- YRhSb (Pnma), no spin: DFT (r2SCAN) computed band gap 0.0 eV
- Cu₄S₄Ti(001) slab (I-42m, No. 121): DFT (r2SCAN) surface energy σ 0.3 J/m^2